Computed values

Crystal & Space group & Case & Functional & Result \\
\hline
hexagonal BaFeO$_3$ & - & substitutional ruthenium on the iron site (site 2 of 2), 1-in-6 replacement & HSE06 hybrid DFT & density of states within about 0.4 eV of the Fermi level 0.135 states/eV per atom; spin polarisation near the Fermi level 74.19 %; net spin moment of the cell 24 μB; largest spin moment on one atom 4.111 μB \\
Ni7GaAs2 & I4/mmm & Si substituting for As, 1 in 10 & HSE06 hybrid DFT & density of states within about 0.4 eV of the Fermi level 0.276 states/eV per atom \\
tetragonal AgMg$_4$Rh & No. 123 & - & DFT (PBEsol) & density of states within about 0.4 eV of the Fermi level 0.301 states/eV per atom \\
orthorhombic AlO$_6$Si$_2$ & No. 21 & substitutional gallium on the aluminum site, 1-in-4 replacement & DFT-LDA & density of states within about 0.4 eV of the Fermi level 0.602 states/eV per atom \\
monoclinic tungsten monoboride & No. 15 & substitutional lead on the tungsten site, 1-in-14 replacement & r2SCAN+rVV10+SOC & density of states within about 0.4 eV of the Fermi level 0.383 states/eV per atom \\
monoclinic GeSiZr$_3$ & No. 12 & neutral missing zirconium atom (next to 4 Ge and 2 Si), supercell of 30 atoms & r2SCAN+SOC & density of states within about 0.4 eV of the Fermi level 0.678 states/eV per atom \\
B2 WMo & Pm-3m & - & DFT (PBEsol) & density of states within about 0.4 eV of the Fermi level 0.555 states/eV per atom \\
hexagonal CrN$_4$V$_2$W & No. 187 & substitutional oxygen on the nitrogen site (next to 3 V and 3 W), 1-in-16 replacement & r2SCAN+rVV10 & density of states within about 0.4 eV of the Fermi level 0.551 states/eV per atom \\
AuIn & P21/m & neutral In vacancy, 24-atom cell & r2SCAN meta-GGA & density of states within about 0.4 eV of the Fermi level 0.315 states/eV per atom \\
tetragonal Au$_2$InZr$_3$ & No. 123 & neutral missing zirconium atom (next to 4 Au, 4 In and 4 Zr), supercell of 24 atoms & HSE12s & density of states within about 0.4 eV of the Fermi level 0.805 states/eV per atom \\
CoAg2Al2 & R3m & Pt substituting for Co, 1 in 7 & r2SCAN meta-GGA & density of states within about 0.4 eV of the Fermi level 0.381 states/eV per atom; spin polarisation near the Fermi level -17.13 %; net spin moment of the cell 10.24 μB; largest spin moment on one atom 1.764 μB \\
monoclinic Nb$_5$TaTe$_8$ & No. 6 & - & OFR2 & density of states within about 0.4 eV of the Fermi level 0.451 states/eV per atom \\
TaWIr3Co3 & Amm2 & - & DFT (PBEsol) & density of states within about 0.4 eV of the Fermi level 0.717 states/eV per atom; largest spin moment on one atom 0.000 μB \\
trigonal Pt$_2$Se$_6$V & No. 162 & - & DFT-LDA & density of states within about 0.4 eV of the Fermi level 0.546 states/eV per atom; spin polarisation near the Fermi level 59.05 %; largest spin moment on one atom 1.561 μB \\
SnGe4Si9 & R3m & - & r2SCAN-L & density of states within about 0.4 eV of the Fermi level 0.069 states/eV per atom \\
tetragonal Ag$_4$MgNi$_4$ & No. 139 & - & BEEF-vdW & density of states within about 0.4 eV of the Fermi level 1.120 states/eV per atom; spin polarisation near the Fermi level -26.66 %; largest spin moment on one atom 0.249 μB \\